compound, space group, system, theory, remark, formation energy from the elements [eV per atom], observed
rhombohedral Co3Ni2Si10, R-3m, -, r²SCAN, -, -0.42, -
rhombohedral PS3Ti, R-3, -, PBE+D3(BJ), -, -0.83, -
orthorhombic LaLiP2Sn, Pmmm, -, WC, doubtful: it includes the strain energy of another functional's geometry, -0.79, -
RuCoAl2, Fm-3m, -, PET-OMat-S (machine-learned potential), -, -0.63, -
orthorhombic Ge2Si8Ta2W3, Fmm2, -, r2SCAN+rVV10, -, -0.27, -
monoclinic ordered MoS1.5Se0.5, Pm, "2D sheet, 1-layer", r2SCAN+D3(BJ), -, -0.90, -
PbSnO2, P21/m, -, SevenNet-0 (machine-learned potential), doubtful: it includes the strain energy of another functional's geometry, -1.26, -
monoclinic AlB3N2P2, P2_1/m, -, revPBE+D3, doubtful: it includes the strain energy of another functional's geometry, -0.25, -
InGa2Al2Sb5, Imm2, -, PBE, -, -0.16, -
LaYO3, R32, -, SevenNet-l3i5 (machine-learned potential), -, -3.44, -
hexagonal Mo2Se12Ti3W, P-62m, -, PBE+D3(BJ), -, -0.80, -
high quartz (O2Si), -, -, PBE, -, -2.77, O2Si (phase not stated): formation enthalpy = -911 kJ/mol